First-principles data

LiMg2F5 [Cc]; DFT (r2SCAN); theoretical density: 2.96 g cm⁻³; ΔE vs. competing phases: 31 meV/atom; atomization energy per atom: 4.81 eV/atom
Sc7NI12 [R-3]; r2SCAN+rVV10; V/N: 30.7 A^3/atom
Zr5Ga3Ge [P6_3/mcm]; DFT (PBEsol); net magnetization: 0.00 Bohr magnetons per atom
La2ZnSb4 [P-4m2]; DFT (r2SCAN); formation enthalpy: -0.94 eV/atom
LiPt [Fd-3m]; DFT (r2SCAN); largest local moment: 0.07 Bohr magnetons; saturation magnetization: 0.03 T; unsigned degree of spin polarisation at EF: 14 %
Li2BaSnSe4 [I-42m]; DFT (PBE); theoretical density: 4.39 g cm⁻³; ΔE vs. competing phases: -29 meV/atom; atomization energy per atom: 3.53 eV/atom
ZnCoF6 [R-3]; r2SCAN+U; V/N: 11.2 A^3/atom
CsIrF4 [P4/mbm]; hybrid DFT (HSE06); calculated Eg: 2.76 eV
Fe2CoPd [Fm-3m]; DFT (r2SCAN); theoretical density: 8.97 g cm⁻³; ΔE vs. competing phases: 169 meV/atom; atomization energy per atom: 4.55 eV/atom; density of states at the Fermi level: 1.28 per eV per atom
LiNi2O4 [Imma]; r2SCAN+U (remark: the magnetic order is undecided); largest local moment: 1.40 Bohr magnetons; unsigned degree of spin polarisation at EF: 99 %; ferromagnetic stabilization energy relative to the lowest competing magnetic order: 18 meV per magnetic atom
Ra2YTaO6 [Fm-3m]; r2SCANh; calculated minimum direct band gap: 4.91 eV; theoretical density: 8.78 g cm⁻³; ΔE vs. competing phases: -92 meV/atom
CrWO4 [Cmmm]; r2SCAN+U fit to orders, Monte Carlo; Curie temperature from energy mapping: 149 K
MnCr2O6 [P-31m]; r2SCAN+U; net magnetization: 0.78 Bohr magnetons per atom
KNaAs2Te2O12 [P-3]; r2SCAN+rVV10; V/N: 13.2 A^3/atom
sodium antimonite [I-4]; DFT (PBE); theoretical density: 3.20 g cm⁻³; ΔE vs. competing phases: 95 meV/atom; atomization energy per atom: 3.90 eV/atom
manganese(III) chloride [R3]; r2SCAN+rVV10; net magnetization: 0.00 Bohr magnetons per atom
Lu2HgSe4 [P2/m]; r2SCAN+rVV10; theoretical density: 7.46 g cm⁻³; ΔE vs. competing phases: 95 meV/atom; atomization energy per atom: 4.42 eV/atom
Ti2FeCu2 [I4/mmm]; DFT (PBEsol); V/N: 12.8 A^3/atom
V3F7 [C2/c]; r2SCAN+rVV10; V/N: 11.9 A^3/atom
KPbF3 [R3c], compare: mixture; RPBE; RPBE equilibrium volume: 22.41 A^3/atom; RPBE formation energy: -2.464 eV/atom
Cr2FeC [Pnma]; DFT (PBE); formation enthalpy: -0.06 eV/atom
Rb4Pb9 [I4mm]; DFT (PBE); theoretical density: 6.22 g cm⁻³; ΔE vs. competing phases: 8 meV/atom; atomization energy per atom: 2.44 eV/atom
LiAgIn2Te4 [I-42m]; HSEsol; calculated Eg: 1.24 eV
AuScF4 [Imma]; DFT (r2SCAN); calculated Eg: 1.57 eV